Computed values

Sc2MgZn8 [Immm] | r²SCAN | PDOS(E_F) of scandium 3d orbitals per eV per atom of Sc 0.98 | PDOS(E_F) of zinc 3d orbitals per eV per atom of Zn 0.010